DFT results

stibnite antimony sulfide (space group Pnma, #62), point defect P_{S}, at the 4c position, 3 × Sb at ⟨d⟩ = 2.72 Å; HSE06 hybrid DFT; d_min(P–S), q = +5 2.11 Å; Δr(P) from the lattice site, q = +5 2.33 Å; d_min(P–Sb), q = -1 2.51 Å; Δr(P) from the lattice site, q = -1 0.08 Å